Simulation summary

Q: What does rev-vdW-DF2 give for the reaction CCHCHO* → CCHCO* + H* on Ru(0001) (remark: not checked against measurements)?
A: The energy of reaction with all species adsorbed separately is -0.19 eV.